Computed values

Calculations on MAX-phase Ti$_{2}$GaN (at the r2SCAN equilibrium geometry) with LAK + Boltzmann transport with a constant relaxation time (remark: the same calculation in r2SCAN missed its lab check on Hall coefficients for a constant mean free path) yield an ordinary R$_{H}$ (B ∥ a, B → 0, 295 K) of -4.54 ×10⁻¹⁰ m³/C, an ordinary weak-field Hall coefficient at 295 K with the field along the c axis (negative for electron-like carriers) of -3.23 ×10⁻¹⁰ m³/C and an orientationally averaged weak-field ordinary Hall coefficient at 295 K of -4.10 ×10⁻¹⁰ m³/C.